## ClCsO2 (Cmcm)
r2SCAN meta-GGA results
elastic constant (C44): 8.0 GPa
elastic constant (C55): 5.2 GPa
elastic constant (C66): 8.5 GPa

## Sr4MnAs4 (P42/nmc)
HSE06 hybrid DFT results
computed band gap: 0.00 eV

## Zr2NiAu3Al2 (P3m1)
r2SCAN meta-GGA results
shear modulus: 60.5 GPa
Young's modulus: 160 GPa
Poisson ratio: 0.32
density: 10.5 g/cm³
hydrostatic bulk modulus: 151 GPa
universal anisotropy index: 0.30

## AgF8Ni2Zn (C2/m)
r2SCAN+U results
bulk modulus: 109 GPa

## La8RhGe5 (I-4)
r2SCAN meta-GGA results
resistivity times mean free path along worst axis: 188 ×10⁻¹⁶ Ω m²
spin polarisation of current: -27 %

## KNaReH9 (Pnma)
r2SCAN meta-GGA results
energy above hull: 0.0 meV/atom
cohesive energy: 2.86 eV/atom
density: 3.45 g/cm³
formation energy with spin-orbit coupling: -0.308 eV/atom

## PdRhSn (Pnma)
r2SCAN meta-GGA results
elastic constant (C44): 54.2 GPa
elastic constant (C55): 26.6 GPa
elastic constant (C66): 34.5 GPa

## Zr3Cu2Zn3 (P-62m)
r2SCAN meta-GGA results
plasma frequency: 3.04 eV
rms Fermi velocity: 2.55 ×10⁵ m/s
resistivity times mean free path: 14.2 ×10⁻¹⁶ Ω m²
lowest plasma frequency: 1.88 eV
highest plasma frequency: 4.54 eV
resistivity times mean free path along best axis: 6.51 ×10⁻¹⁶ Ω m²

## Al3TaV4 (Pmmm)
r2SCAN meta-GGA results
volume: 14.9 Å³/atom

## AlFr2O12Te3 (R-3m)
r2SCAN meta-GGA results
resistivity times mean free path along worst axis: 125 ×10⁻¹⁶ Ω m²
spin polarisation of current: -100 %

## Au2InSr5 (I4/mcm)
r2SCAN meta-GGA results
states at the Fermi level per eV per atom of its element (Sr 4d): 0.56
states at the Fermi level per eV per atom of its element (Au 5d): 0.034
states at the Fermi level per eV per atom of its element (In 5s): 0.016
states at the Fermi level per eV per atom of its element (In 5p): 0.91

## CaNSnSr (Cmcm)
r2SCAN meta-GGA results
colour CIELAB (L*): 71
colour CIELAB (a*): 3
colour CIELAB (b*): 5
colour CIELAB (C*): 6

## C20H20CdN2O8 (P-1)
r2SCAN+rVV10 results
elastic constant (C44): 17.3 GPa
elastic constant (C55): 10.1 GPa
elastic constant (C66): 8.0 GPa
elastic constant (C14): 0.6 GPa
elastic constant (C15): -0.1 GPa
elastic constant (C16): -0.1 GPa

## C5H4CuN3O (Pnma)
r2SCAN+rVV10 results
distance to the next valence band: 0.00 eV

## Co2CuMnN (P4/mmm)
r2SCAN meta-GGA results
resistivity times mean free path along worst axis: 21.5 ×10⁻¹⁶ Ω m²
spin polarisation of current: -5 %

## Sn2Zr (Fddd)
r2SCAN meta-GGA results
permittivity at 633 nm (ε1): 5.2
permittivity at 633 nm (ε2): 22